Si→Co substitution at the coincident-site-lattice interface of C54 TiSi2(001) and TiN(111) with Ti termination, one solute in every 1.38 nm², 7:19 surface cells coincident, 4.2° twist, TiN lattice strained by -3.1% and -3.6%, axes ordered from a (shortest) to c (longest)
functional: r2SCAN
remark: not checked against measurements; an idealized interface, with no sites tried inside the TiN; may depend strongly on the coverage; the host has moments that may be an artifact; the interface was relaxed in a higher electronic state; the solute relaxes over 1 Å off that site
impurity segregation energy at the most favourable site with respect to a substitutional lattice site in bulk TiSi2 (negative = exothermic): -1.74 eV